DFT results

With optB88-vdW, we obtain for a sheet of WMoSSe3 (P2/m) (1 layer) (remark: doubtful) an E_vac − E_CBM of 3.68 eV.

With BEEF-vdW, we obtain for the (100) surface of MgBeZn2O4 (I-42m) (8.8 Å film) an E_vac − E_CBM of 5.65 eV.

Calculations on a sheet of Mg₂SeI₂ with r2SCAN yield an E_vac − E_CBM of 3.23 eV.

Calculations on Ag₄NaCl₅(100) surface (No. 139) (3.9 Å thin film) with PBEsol yield an E_vac − E_CBM of 4.02 eV.